Q: What does r²SCAN give for ScGa2AlSb4 (C2/m)?
A: The formation energy is -0.16 eV/atom.

Task: estimate the r²SCAN result for TaCoCuAl (Pmm2).
Answer: density of states within about 0.2 eV of the Fermi energy 0.594 states/eV per atom, ⟨vF⟩ 3.551 10⁵ m/s, ħω_p (directional average) 4.500 eV and directionally averaged resistivity–mean free path product 10.81 10⁻¹⁶ Ω m²

Q: What does PBEsol give for Zr₄V₄Al₃Ga (Amm2)?
A: The ρ_calc is 5.814 g cm⁻³, the average nearest-neighbour interatomic distance is 2.667 Å, the cell parameter a is 5.251 Å, the cell length b is 5.251 Å, the c-axis lattice parameter is 14.90 Å and the average nearest-neighbor distance at the 8-coordinate V site is 2.628 Å.

Q: What does HSE06 give for ZrCoNiZn (F4̄3m) (+1% uniaxial strain along [111]) (remark: without LO-TO splitting)?
A: The highest optical phonon frequency at Γ is 232 1/cm.

Task: estimate the vdW-DF2 result for SrGeS₂ (R3̄m).
Answer: harmonic mean of the directional hole effective masses 0.535 m0

Q: What does PBEsol give for MgBeHg₂Te₄ (I4̄2m)?
A: The lowest optical-branch frequency at the BZ center (negative for an imaginary mode) is 30.94 1/cm.

Q: What does HSE06 give for CdHg₃S₃Te (Pmn2₁)?
A: The calculated min. direct gap is 0.664 eV.

Task: estimate the HSE06+D3(BJ) result for CO₂ (R3̄c) (at 1 GPa).
Answer: lowest optical-branch frequency at the BZ center (negative for an imaginary mode) 28.17 1/cm

Q: What does mBJ give for CsScC2S6 (R-3) (remark: doubtful)?
A: The harmonic mean of the directional hole effective masses is 1.538 m0.

Task: estimate the r²SCAN result for Ca₃GaO (Pm3̄m) (+1.6% biaxial strain in the (001) plane, other dimensions held).
Answer: average nearest-neighbour interatomic distance 2.605 Å, shortest bond length from Ga to its first coordination sphere 3.403 Å and maximum distance from Ga to its first-shell neighbors 3.430 Å

Task: estimate the r²SCAN+D4 result for K3RbBr4 (Cmmm) (remark: without LO-TO splitting).
Answer: highest optical phonon frequency at Γ 139 1/cm

Q: What does HSE06 give for ZrRhPdCu (Pmmm) (on the lattice of ZrRhPdAu)?
A: The lowest optical-branch frequency at the BZ center (negative for an imaginary mode) is 110.2 1/cm.

Task: estimate the r²SCAN result for AgAlS2 (Pna21) (at 2 GPa).
Answer: static k value 7.4

Q: What does PBEsol give for MnIrPtAu (Pmmm) (remark: not the ground state)?
A: The lowest optical-branch frequency at the BZ center (negative for an imaginary mode) is 103.1 1/cm.

Q: What does r²SCAN give for Pb₃Sn₂SeTe₄ (I4mm) (-1.2% uniaxial strain along [100]) (remark: doubtful: the cell may not be fully relaxed; without LO-TO splitting)?
A: The highest optical phonon frequency at Γ is 137 1/cm.

Task: estimate the PBEsol+D3 result for B₃AlP₃As (Pmm2) (remark: doubtful: it includes the strain energy of another functional's geometry).
Answer: formation energy -0.23 eV/atom